compound & system & functional & remark & result \\
\hline
a-InGaZnO (In:Ga:Zn = 1:1:2) & In atom (bonded to 6 O at 2.12 to 2.39 Å), pristine, quenched model 8 & r²SCAN with semicore states & such values missed their lab check, which had only other elements; a learned potential made the glass & ¹¹⁵In NQCC (C_Q) 199 MHz \\
AlN(10$\bar{1}$0) with F singly capping each top Al and H singly capping each top N, after replacing 3.2 N per nm² with 3 F each & removal of one surface atom as AlF3(g), in-plane supercell area: 0.93 nm2 & rev-vdW-DF2//r²SCAN+rVV10 & not checked against measurements; a rebuilt layer, which a real surface needn't reach; an upper bound & ΔE$_{removal}$ at the most favorable site found, with any ligands drawn from the surface 2.00 eV \\